Computed values

Be3 S4 Te2 Zn3 (P3m1, No. 156)
functional: DFT (PBEsol)
bulk modulus: 73 GPa

Ga1 In1 O3 (R3m, No. 160)
functional: MACE-MPA-0 (machine-learned potential)
remark: doubtful: it relaxed to a cell whose proportions differ from the given one's by over 8%
E_form: -1.57 eV atom⁻¹

Al1 Ge1 Pt1 Y1 (Cmcm, No. 63)
functional: DFT (PBEsol)
DOS within ~0.2 eV of E_F: 0.500 states/eV per atom

B2 PdAl (Pm-3m), +1% uniaxial strain along [111]
functional: hybrid DFT (HSE06)
calculated band-gap energy: 0.00 eV

Co1 Cs1 O4 Ti1 (Cm, No. 8)
functional: PBE+U
net spin moment: 0.00 μB/atom

Sb2 Sr1 Zr1 (R-3m, No. 166)
functional: BLYP
DOS within ~0.2 eV of E_F: 0.221 states/eV per atom
mean carrier speed at the Fermi energy: 5.252 10⁵ m/s

ordered Zr2Te2.5S0.5 (C2/m, No. 12), +3% biaxial (010) strain at constant perpendicular cell length
functional: DFT (r2SCAN)
ΔE vs. the undeformed cell: 16.51 meV atom⁻¹
mean in-plane stress (negative in compression): 2.987 GPa

Br2 Cl1 Cs2 Hg2 I3 (Pm, No. 6), uniaxially strained by -1.6% along [001]
functional: DFT (r2SCAN)
conduction-band effective mass: 0.61 m_e

Al1 In5 N4 Sb2 (P3m1, No. 156)
functional: DFT (PBEsol)
remark: without LO-TO splitting
ω_max(Γ): 737 cm-1

brookite TiO2
functional: DFT (r2SCAN)
directional harmonic mean hole mass ⟨1/m_h*⟩⁻¹: 1.502 m_e
measured: TiO2 (anatase, I41/amd): hole mass 0.8 m_e (298 K)

Ga1 La1 O3 (Pm-3m, No. 221)
functional: RPA@r2SCAN
E_form: -2.91 eV atom⁻¹

Co4 Ni1 Ta1 (F-43m, No. 216)
functional: hybrid DFT (HSE06)
remark: doubtful: the run may have ended in a false, metastable or unconverged electronic or spin state
net spin moment: 1.15 μB/atom

Cd2 Hg1 S4 Zn1 (Pm, No. 6)
functional: GLLB-SC
directional harmonic mean hole mass ⟨1/m_h*⟩⁻¹: 0.411 m_e

Cr1 Mo1 N4 W2 (P-62m, No. 189)
functional: DFT (PBEsol)
volume: 9.4 Å^3/atom

Cu5 Ta1 (P-62m, No. 189), uniaxially strained by +1% along [0001]
functional: DFT (r2SCAN)
DOS within ~0.2 eV of E_F: 0.389 states/eV per atom
ΔE vs. the undeformed cell: 0.784 meV atom⁻¹
σ_uniaxial (tensile > 0): 2.439 GPa

Ge2 S3 Sn4 Te3 (P2/m, No. 10), at 6 GPa
functional: DFT (r2SCAN)
calculated band-gap energy: 0.00 eV

Co1 Si2 V2 (P4/mbm, No. 127)
functional: PBEsol+DMFT
max. long-lived d moment (PM state): 0.588 μ_B
maximum equal-time d-shell moment: 1.966 μ_B
QP mass enhancement: 1.642

Ba2Sc2O5 (P4/mmm)
functional: mBEEF
calculated band-gap energy: 2.18 eV

Zr2RuPt3Si4 (P-4m2), at 20 GPa
functional: r2SCAN+rVV10
calculated band-gap energy: 0.00 eV

Au2 Ba1 F2 S2 Sr1 (P4mm, No. 99)
functional: vdW-DF2
lowest ω_opt(Γ) (< 0 if imaginary): -113.8 cm-1

As5 S3 Sb1 Se6 (Cm, No. 8), uniaxially strained by -3% along [100]
functional: HSEsol
calculated band-gap energy: 0.85 eV

Mo1 Nb1 Se4 (Pm, No. 6)
functional: PBEsol+SOC
DOS within ~0.2 eV of E_F: 0.573 states/eV per atom

Li2 Se2 Sr1 (P-3m1, No. 164)
functional: MACE-MPA-0+D3(BJ) (machine-learned potential)
E_form: -1.64 eV atom⁻¹

Nb1 S7 Se1 W3 (P3m1, No. 156)
functional: r2SCAN+D3(BJ)
volume: 18.5 Å^3/atom

Rh2Co7Ni (P3m1), at 20 GPa
functional: DFT (PBEsol)
DOS within ~0.2 eV of E_F: 1.133 states/eV per atom
DOS spin polarization near E_F: -9.51 %
maximum atom-resolved spin moment: 1.595 μ_B

Na2ZnF4 (I4/mmm)
functional: hybrid DFT (HSE06)
conduction-band effective mass: 0.53 m_e

Mg2Hg2ZnSe5 (Imm2)
functional: PET-MAD-S 1.6 (machine-learned potential)
Voigt–Reuss–Hill shear modulus: 18.30 GPa
E_Hill: 48.85 GPa
isotropic Poisson ratio (VRH): 0.335
isotropic aggregate V_P: 3.619 km s⁻¹
polycrystalline transverse sound velocity: 1.804 km s⁻¹
θ_D from elastic constants: 201.2 K

Bi2 O7 Si2 (C2/m, No. 12), under biaxial strain of +1% in the (001) plane
functional: DFT (PBEsol)
calculated direct band gap: 2.252 eV

Cs4 K1 Rb1 Sb2 (P-62m, No. 189), same cell size and shape as Cs4RbKBi2
functional: hybrid DFT (HSE06)
calculated band-gap energy: 0.61 eV

Hg4 Mg1 S7 Zn2 (Imm2, No. 44)
functional: DFT (PBEsol)
volume: 23.1 Å^3/atom

Co4 Cu1 Rh1 Ti2 (P4/mmm, No. 123), at 7.5 GPa
functional: PET-OMat-S (machine-learned potential)
volume: 11.7 Å^3/atom

K2 Ni1 O4 Pb1 (P2/m, No. 10), AFM, alternating (001) planes
functional: DFT (r2SCAN)
maximum atom-resolved spin moment: 1.677 μ_B
relative energy E_rel (FM-initialized state taken as zero): -0.32 meV per Ni atom